Simulation summary

PET-OMat-S (machine-learned potential) gives Ta4CoSi in I422 (remark: without LO-TO splitting) a top zone-centre optical mode of 406 1/cm.
r²SCAN gives MnP in Cmcm, No. 63 (remark: without LO-TO splitting) a top zone-centre optical mode of 490 1/cm.
PBEsol predicts that Ge$_{2}$CN$_{4}$ in Aea2, No. 41 (at the lattice parameters of Si$_{2}$CN$_{4}$) (remark: without LO-TO splitting) has a top zone-centre optical mode of 2225 1/cm.
PBEsol predicts that MgNi$_{2}$Ga in P4/mmm, No. 123 (remark: without LO-TO splitting) has a top zone-centre optical mode of 296 1/cm.